Simulation summary

tetragonal RbCu2NbSe2S2 [No. 81]; r2SCAN+rVV10; formation energy -0.89 eV/atom